## Cs₃Al₃OSe₄S (P2₁/c)
Boltzmann equation in r2SCAN results
r2SCAN BTE coherent share of κ_lat at 300 K: 60.00 %
max/min LTC anisotropy at 300 K (DFT-r2SCAN + BTE): 2.87
κ_lat along the lowest-conductivity axis (T = 300 K, BTE, r²SCAN): 0.20 W/(m·K)
average phonon broadening relative to mode frequency at 300 K from the BTE with the r2SCAN functional: 6.80 %
orientationally averaged κ_lat at 300 K from r2SCAN: 0.38 W/(m·K)

## ordered Th₂Ge₀.₅Si₀.₅ (I422)
r2SCAN results
ΔEf: -0.59 eV per atom

## Ca8FeGe (P4/nmm), (109) surface
r2SCAN results
electron work function: 3.14 eV

## C15 LaOs₂
r2SCAN results
ΔEf: -0.03 eV per atom

## imiterite (Ag2HgS2) (P21/c), (001) surface
r2SCAN results
remark: perhaps lowered by a distortion
surface energy per unit area: 0.31 J/m²

## Na₃SnBi₂ (Imma)
r2SCAN+rVV10 results
1064 nm reflectivity contrast between light polarizations: 16 points

## Ca2Ga3Si3O12F (P21/m)
an optimally tuned hybrid (PBE-based) results
tuned short-range exact-exchange admixture: 35.7 %
Wannier spread Ω of the orbital used for tuning: 0.93 Å²

## Sr₂PrY₂As₄Br (P6₃/mmc)
r2SCAN+rVV10 results
K0: 56 GPa

## InSn₂Bi (Pmmn)
r2SCAN+rVV10 results
intraband plasma frequency for a-axis polarisation: 7.73 eV
plasma frequency ωp along b: 7.23 eV
plasma frequency along the c axis: 6.89 eV
max. eigenvalue of the ωp tensor: 7.73 eV

## TaNbPo4Te2 (Amm2)
r2SCAN+rVV10 results
density ρ: 9.89 g/cm³
energy relative to competing phases: 45 meV atom⁻¹
cohesive energy Ec: 3.97 eV per atom
density of states at the Fermi level: 0.35 per eV per atom

## K₂NbSbO₆ (Fm3̄m), carriers: electrons
HSE06 with spin-orbit coupling where it matters, at 300 K results
HSE06 electron DOS mass: 0.71 m_0

## HgTe2 (P3221)
r2SCAN+rVV10 results
ΔEf: -0.08 eV per atom

## Sb₂Si₂O₇ (Fdd2)
r2SCAN results
ΔEf: -2.25 eV per atom

## černýite (copper cadmium tin sulfide), temperature: 300
r2SCAN+rVV10 results
lattice thermal conductivity κL in the c direction at 300 K from the phonon BTE with the r2SCAN functional: 5.57 W/(m·K)

## TlGeO₃ (Pm3̄m)
r2SCAN+rVV10 results
intraband plasma frequency for a-axis polarisation: 4.45 eV
plasma frequency ωp along b: 4.45 eV
plasma frequency along the c axis: 4.45 eV
max. eigenvalue of the ωp tensor: 4.45 eV

## 2H-silicon carbide
r2SCANh, of the electrons alone, at long wavelengths results
birefringence: 0.062
refraction index: 2.529
experiment: refractive index = 2.6686 (2H, at 500 nm); SiC (phase not stated): size of the birefringence = 0.043 (single crystal, at 589 nm)

## NiAu₂GeO₄ (P2/m)
r2SCAN+U results
density ρ: 10.26 g/cm³
energy relative to competing phases: 22 meV atom⁻¹

## CdIn₃SnP₅ (C222₁), temperature: 300
Boltzmann equation in r2SCAN+rVV10 results
isotropically averaged lattice contribution to the thermal conductivity at 300 K (vdW-corrected r2SCAN): 24.3 W/(m·K)
κ_lat along the lowest-conductivity axis (T = 300 K, BTE, r²SCAN): 21.05 W/(m·K)
max/min LTC anisotropy at 300 K (DFT-r2SCAN + BTE): 1.24
average phonon broadening relative to mode frequency at 300 K from the BTE with the r2SCAN functional: 0.34 %

## Ti₅V₂MnFe₁₆Si₈ (I4/mmm)
r2SCAN results
maximum local moment m_max: 3.46 Bohr magnetons
spontaneous magnetization: 0.16 T
magnitude of the spin polarization at the Fermi level: 95 %
min(E_non-FM) − EFM: 17 meV per magnetic atom

## Rb₃KAu₃Br (R3̄m)
r2SCAN results
average volume per atom: 34.1 Å^3/atom

## V₁₁ReSi₄ (I4̄2m)
r2SCAN results
K0: 219 GPa

## Ta₂NbVIr₄Ge₄(110) surface (I4̄2m)
r2SCAN results
remark: may be polar
surface energy per unit area: 2.50 J/m²

## Al₂B₅ (C2/m), spin-orbit: if heavy
isotropic Eliashberg theory in r2SCAN results
r2SCAN-based isotropic Migdal–Eliashberg critical temperature corrected for spin-orbit interaction where applicable: 1.0 K

## LiHf₃N₄ (I4/mmm)
r2SCAN results
K0: 243 GPa